Crystal & System & Theory & Si-C Wiberg bond order (bond to the leaving group) & Intrinsic atomic orbital charge on the central Si [e] & Intrinsic atomic orbital charge on the leaving C [e] \\
\hline
second transition state in the aqueous cleavage of the Si-C bond of SiF3-C6H5 (a cluster model of a low-k film, as made or after a plasma) by HF & 3 further explicit waters, etchant at 1 mol/L, associative path; at this point: Si-C breaks and 2 H transfers & ωB97M-V/SMD//B3LYP-D4 & 0.57 & 2.00 & -0.55 \\
second intermediate in the aqueous cleavage of the Si-C bond of SiF3-C6H5 (a cluster model of a low-k film, as made or after a plasma) by HF2⁻ & 3 further explicit waters, etchant at 1 mol/L, associative path; at this point: adduct & ωB97M-V/SMD//B3LYP-D4 & 0.65 & 1.90 & -0.40 \\
the second transition state in the aqueous cleavage of the Si-C bond of Si(OH)3-CH2F (a cluster model of a low-k film, as made or after a plasma) by F⁻ & 3 further explicit waters, etchant at 1 mol/L, associative path; at this point: Si-C breaks and H transfer & ωB97M-V/SMD//B3LYP-D4 & 0.15 & 1.95 & -0.52 \\
the intermediate in the aqueous cleavage of the Si-C bond of SiF3-CH2NH2 (a cluster model of a low-k film, as made or after a plasma) by acid hydrolysis with H3O⁺ & 3 further explicit waters, etchant at 1 mol/L, associative path; at this point: adduct & ωB97M-V/SMD//B3LYP-D4 & 0.68 & 1.89 & -0.56 \\